Within r2SCAN, monoclinic strontium copper cobalt oxide (Sr2Cu2CoO5) in No. 5 is found to have a magnetic moment of 0.4 μB per atom. orthorhombic Fe3CoPt3Ni5 intermetallic in No. 25 (+3% biaxial strain in the (001) plane) was studied in r2SCAN, where its magnetic moment equals 1.4 μB per atom. Within PBE, monoclinic sodium lithium manganese sulfide (NaLiMn2S4) in No. 6 (-4.5% biaxial strain in the (001) plane, other dimensions held) is found to have a magnetic moment of 1.0 μB per atom. Within WC, orthorhombic Ni3Cu intermetallic in No. 47 is found to have a magnetic moment of 0.4 μB per atom. Within r2SCAN, triclinic sodium lithium iron oxide (Na2Li3Fe5O10) in No. 2 is found to have a magnetic moment of 0.2 μB per atom. Co2Pt2PdNi in C2/m (at 6 GPa) was studied in PW91, where its magnetic moment equals 0.9 μB per atom. orthorhombic manganese nickel tin germanide (Mn5NiSnGe) in No. 38 (-1.5% uniaxial strain along [001]) was studied in PBE, where its magnetic moment equals 1.1 μB per atom. cubic MoCo2 intermetallic in No. 227 was studied in r2SCAN+rVV10, where its magnetic moment equals 1.2 μB per atom. Within r2SCAN, rhombohedral lithium vanadium iron oxide (LiV3Fe2O8) in No. 160 is found to have a magnetic moment of 0.4 μB per atom. Within LDA, trigonal titanium aluminum nitride (TiAlN2) in No. 156 is found to have a magnetic moment of 0.0 μB per atom. Within PBEsol, hexagonal Hf3Ti2Ga3 intermetallic in No. 193 (+1.6% biaxial strain in the (0001) plane) is found to have a magnetic moment of 0.0 μB per atom. hexagonal CrHI in No. 194 (on the lattice of VHI) was studied in PBE, where its magnetic moment equals 1.3 μB per atom.